Calculated properties

At the transition-state theory on r2SCAN+rVV10 level, the reaction O-[C3H9Si]* + HfCl4 → O-HfCl3* + [C3H9Si]Cl at a full inhibitor layer of (dimethylamino)trimethylsilane (bound by SiMe3(NMe2) + H* → SiC3H9* + C2H7N; 2.5 per nm²), less one molecule per cell, on amorphous HfO2 with 6.7×10¹⁴ OH/cm² (1.19 nm² cell, gas at 10 Pa) (remark: not checked against measurements; one patch of a glass that a learned potential made; with estimated vibrations) shows a log10(r_net / s⁻¹) per site at 150 °C, competing reactions neglected of -14.6, a log10(r_net / s⁻¹) per site at 250 °C, competing reactions neglected of -9.3 and a log10(r_net / s⁻¹) per site at 350 °C, competing reactions neglected of -5.7. According to transition-state theory on r2SCAN+rVV10, the reaction N-H* + Mo(MeCp)(CO)2(NO) → N-Mo(CO)2(NO)* + MeCpH (Mo(MeCp)(CO)2(NO) = dicarbonyl(methylcyclopentadienyl)(nitrosyl)molybdenum) at a full inhibitor layer of acetic acid (bound by AcOH + NH2* → C2H3O2* + NH3; 4.3 per nm²) on amorphous Si3N4 with 4.3 NH2 and 4.3 NH per nm² (1.16 nm² cell, gas at 10 Pa) (remark: not checked against measurements; its edge-sharing tetrahedra may be unusually reactive; one patch of a glass that a learned potential made; the slab has a lower form; with estimated vibrations) has a log10(r_net / s⁻¹) per site at 150 °C, competing reactions neglected of -23.2, a log10(r_net / s⁻¹) per site at 250 °C, competing reactions neglected of -19.2 and a log10(r_net / s⁻¹) per site at 350 °C, competing reactions neglected of -16.5. At the transition-state theory on HSE06-D3(BJ)//r2SCAN+rVV10 level, the reaction O-H* + Mo(NtBu)2(NMe2)2 → O-Mo(NtBu)2(NMe2)* + HNMe2 (Mo(NtBu)2(NMe2)2 = bis(tert-butylimido)bis(dimethylamido)molybdenum) at a full inhibitor layer of acetylacetone (enol) (bound by Hacac + OH* → C5H7O2* + H2O; 3.6 per nm²) on amorphous Al2O3 with 7.2×10¹⁴ OH/cm² (1.11 nm² cell, gas at 10 Pa) (remark: not checked against measurements; a surface atom is drawn up, over an unknown barrier; an unconfirmed saddle; crowded by its periodic images; one patch of a glass that a learned potential made; the slab has a lower form; with estimated vibrations) shows a log10(r_net / s⁻¹) per site at 150 °C, competing reactions neglected of -18.2, a log10(r_net / s⁻¹) per site at 250 °C, competing reactions neglected of -15.9 and a log10(r_net / s⁻¹) per site at 350 °C, competing reactions neglected of -14.2. According to transition-state theory on rev-vdW-DF2//r2SCAN+rVV10, the reaction Ru(EtCp)(NC4H4) → Ru(EtCp)* + NC4H4* (Ru(EtCp)(NC4H4) = (ethylcyclopentadienyl)(pyrrolyl)ruthenium) at a full inhibitor layer of butanethiol (bound by BuSH → C4H9S* + ½ H2; 5.7 per nm²), less one molecule per cell, on bare Ru(0001) surface (1.57 nm² cell, gas at 10 Pa) (remark: not checked against measurements; an unconfirmed saddle; the inhibitors move aside, over an unknown barrier; the top may be a constrained point on the way into the layer; with estimated vibrations) has a log10(r_net / s⁻¹) per site at 150 °C, competing reactions neglected of -28.3, a log10(r_net / s⁻¹) per site at 250 °C, competing reactions neglected of -23.1 and a log10(r_net / s⁻¹) per site at 350 °C, competing reactions neglected of -20.7. At the transition-state theory on ωB97M-V//r2SCAN+rVV10 level, the reaction O-H* + Hf(OtBu)4 → O-Hf(OtBu)3* + tBuOH (Hf(OtBu)4 = tetrakis(tert-butoxo)hafnium) at a full inhibitor layer of acetic acid (bound by AcOH + OH* → C2H3O2* + H2O; 3.4 per nm²), less one molecule per cell, on amorphous SiO2 with 4.1×10¹⁴ OH/cm² (1.45 nm² cell, gas at 10 Pa) (remark: not checked against measurements; an unconfirmed saddle; one patch of a glass that a learned potential made; the separated products may be too high; the slab has a lower form; with estimated vibrations) shows a log10(r_net / s⁻¹) per site at 150 °C, competing reactions neglected of 4.0, a log10(r_net / s⁻¹) per site at 250 °C, competing reactions neglected of 2.9 and a log10(r_net / s⁻¹) per site at 350 °C, competing reactions neglected of 1.4. According to transition-state theory on r2SCAN+rVV10, the reaction [C5H13O2Si]* + Ru(tmm)(CO)3 → [C5H13O2Si]Ru(tmm)(CO)2* + CO (Ru(tmm)(CO)3 = tricarbonyl(trimethylenemethane)ruthenium) at a full inhibitor layer of trimethoxy(propyl)silane (bound by Si(nPr)(OMe)3 + H* → SiC5H13O2* + CH4O; 2.3 per nm²), less one molecule per cell, on hydroxylated m-ZrO2(-111), bridging OH coverage 4.5 nm⁻² (1.33 nm² cell, gas at 10 Pa) (remark: not checked against measurements; from a constrained structure, not a true saddle; the final products' energy is unknown; with estimated vibrations) has a log10(r_net / s⁻¹) per site at 150 °C, competing reactions neglected of -30.6, a log10(r_net / s⁻¹) per site at 250 °C, competing reactions neglected of -24.5 and a log10(r_net / s⁻¹) per site at 350 °C, competing reactions neglected of -20.5. According to transition-state theory on ωB97M-V//r2SCAN+rVV10, the reaction MoOF4 → MoOF3* + F* on a-MoO3 with 4.1 OH/nm² (Mo native oxide model) (1.46 nm² cell, gas at 10 Pa) (remark: r2SCAN+rVV10 missed its lab check on sticking probabilities; from a constrained structure, not a true saddle; one patch of a glass that a learned potential made; the product can fall back, so it assumes a further step that takes 1 s; with estimated vibrations) has a log10(r_net / s⁻¹) per site at 150 °C, competing reactions neglected of -5.4, a log10(r_net / s⁻¹) per site at 250 °C, competing reactions neglected of -5.6, a log10(r_net / s⁻¹) per site at 350 °C, competing reactions neglected of -6.7 and a log10(r_net / s⁻¹) per site at 450 °C, competing reactions neglected of -7.6. According to transition-state theory on r2SCAN+rVV10, the reaction O-H* + Mo(NtBu)2(NMe2)2 → O-Mo(NtBu)2(NMe2)* + HNMe2 (Mo(NtBu)2(NMe2)2 = bis(tert-butylimido)bis(dimethylamido)molybdenum) on model native oxide of W: a-WO3, 4.1 OH nm⁻² (1.46 nm² cell, gas at 10 Pa) (remark: this method missed its lab check on sticking probabilities; a structure isn't fully relaxed; an upper limit; no saddle was found; one patch of a glass that a learned potential made; other bonds change too; the product isn't quite the equation's) has a log10(r_net / s⁻¹) per site at 150 °C, competing reactions neglected of 4.2, a log10(r_net / s⁻¹) per site at 250 °C, competing reactions neglected of 4.1, a log10(r_net / s⁻¹) per site at 350 °C, competing reactions neglected of 4.1 and a log10(r_net / s⁻¹) per site at 450 °C, competing reactions neglected of 4.0. At the transition-state theory on optB88-vdW//r2SCAN+rVV10 level, the reaction [C4H10O3Si]H* + MoCl5 → [C4H10O3Si]MoCl4* + HCl at a full inhibitor layer of butyltrihydroxysilane (bound by Si(nBu)(OH)3 → SiC4H11O3* + ½ H2; 5.6 per nm²), less one molecule per cell, on clean TiN(100) (1.78 nm² cell, gas at 10 Pa) (remark: not checked against measurements; the adsorbed precursor is ionized, so this holds only at about one per cell; with estimated vibrations) shows a log10(r_net / s⁻¹) per site at 250 °C, competing reactions neglected of -6.8, a log10(r_net / s⁻¹) per site at 400 °C, competing reactions neglected of -5.3 and a log10(r_net / s⁻¹) per site at 550 °C, competing reactions neglected of -4.7. At the transition-state theory on r2SCAN+rVV10 level, the reaction ZrCp(NMe2)3 → C11H22N3Zr* + H* (by C-H scission; ZrCp(NMe2)3 = (cyclopentadienyl)tris(dimethylamido)zirconium) at a full inhibitor layer of aniline (bound by aniline → C6H6N* + ½ H2; 2.0 per nm²), less one molecule per cell, on bare W(110) surface (1.48 nm² cell, gas at 10 Pa) (remark: not checked against measurements; assumes that the H is carried off; with estimated vibrations) shows a log10(r_net / s⁻¹) per site at 150 °C, competing reactions neglected of 4.2, a log10(r_net / s⁻¹) per site at 250 °C, competing reactions neglected of 4.1 and a log10(r_net / s⁻¹) per site at 350 °C, competing reactions neglected of 4.1. According to transition-state theory on rev-vdW-DF2//r2SCAN+rVV10, the reaction [CHO2]* + MoCl5 → Cl* + [CHO2]MoCl4* at a full inhibitor layer of HCOOH (bound by HCOOH → CHO2* + ½ H2; 7.2 per nm²) on bare Mo(110) surface (1.54 nm² cell, gas at 10 Pa) (remark: not checked against measurements; each molecule is taken to wait as the bound ion; from a constrained structure, not a true saddle; the adsorbed precursor is ionized, so this holds only at about one per cell; the constraint may raise the top; the product can fall back, so it assumes a further step that takes 1 s; with estimated vibrations) has a log10(r_net / s⁻¹) per site at 250 °C, competing reactions neglected of -8.5, a log10(r_net / s⁻¹) per site at 400 °C, competing reactions neglected of -9.8 and a log10(r_net / s⁻¹) per site at 550 °C, competing reactions neglected of -10.5. According to transition-state theory on optB88-vdW//r2SCAN+rVV10, the reaction [C2H2O2]H* + RuO4 → [C2H2O2]ORuO2(OH)* at a full inhibitor layer of acetic acid (bound by AcOH → C2H3O2* + ½ H2; 6.7 per nm²) on bare Cu(111) (1.48 nm² cell, gas at 10 Pa) (remark: not checked against measurements; from a constrained structure, not a true saddle; the adsorbed precursor is ionized, so this holds only at about one per cell; the product can fall back, so it assumes a further step that takes 1 s; with estimated vibrations) has a log10(r_net / s⁻¹) per site at 150 °C, competing reactions neglected of -2.6, a log10(r_net / s⁻¹) per site at 250 °C, competing reactions neglected of -4.6 and a log10(r_net / s⁻¹) per site at 350 °C, competing reactions neglected of -5.9.